Fe₂GeO₅ in P1̄ by r2SCAN+U → theoretical band gap E_g 2.0 eV
Fe3Ir8 in C2/m, (113) surface by r²SCAN → vacuum work function 5.2 eV
MgCdO₂ in R3̄m by r2SCAN+rVV10 → B_0 158 GPa
InAsTe₃ in P2₁/c, (201) facet by r²SCAN → IP 4.9 eV
Nb2Te2S in P21/m by r2SCAN+rVV10 → mass per unit volume 6.18 g/cc, decomposition energy ΔE_d (compound minus competing phases) 103 meV per atom, cohesive energy (E_coh) 5.05 eV atom⁻¹, total density of states (TDOS) at E_F 0.21 per eV per atom
anti-Ruddlesden-Popper Sr₄Sb₂O in I4/mmm by r2SCAN+rVV10 → total magnetic moment per atom 0.0 Bohr magnetons per atom
BeGa₂S₄ in I4̄2m by r²SCAN → formation enthalpy -0.9 eV atom⁻¹
NaMgP in P4/nmm by r²SCAN → theoretical band gap E_g 2.3 eV
KYSiS₄ in P2₁ by r²SCAN → electron DOS mass 2.44 m0, m*_DOS,h 3.63 m0, smallest splitting between the lowest and next conduction bands near the conduction band minimum 0.35 eV, lightest principal electron mass 0.93 m0, effective electron mass m_n* in the direction of largest mass 7.84 m0, abs(E_c↑ − E_c↓) 0.00 eV
Gd₄Ga₂O₉ in P2₁/c by an estimate of Ce³⁺'s light (r2SCAN+U ΔSCF and a learned potential's force constants, scaled to measurement) → estimated Ce³⁺ 5d–4f photoluminescence (PL) energy 2.78 eV
Sc₅As₄S in Immm by r²SCAN → shear modulus of elasticity 65 GPa, E-modulus 159 GPa
AlMoO₄ in Cmmm by r²SCAN → theoretical smallest direct gap 0.58 eV
Ba₂Sr(AsO₄)₂ in R3̄m by r²SCAN → shear modulus of elasticity 37 GPa, E-modulus 97 GPa
Tl₂BaO₂ in R3̄m by r2SCAN+U+rVV10 → mass per unit volume 8.63 g/cc, decomposition energy ΔE_d (compound minus competing phases) 28 meV per atom
LaSc2Cu9 in R-3m by r²SCAN → mass per unit volume 7.33 g/cc, decomposition energy ΔE_d (compound minus competing phases) 26 meV per atom, cohesive energy (E_coh) 4.10 eV atom⁻¹, total density of states (TDOS) at E_F 0.56 per eV per atom
PbS₃ in P2₁/m, (001) facet by band alignment in G0W0 (on r2SCAN's bands) (remark: from the mean of two faces 0.6 eV apart) → IP (G0W0) 5.22 eV, EA (G0W0) 4.39 eV, G0W0 driving force for photocatalytic hydrogen evolution at pH 7 -0.36 eV, G0W0 driving force for oxygen evolution at pH 7 -0.04 eV, G₀W₀ minimum band-edge margin for overall water splitting at neutral pH on the lowest-energy surface -0.36 eV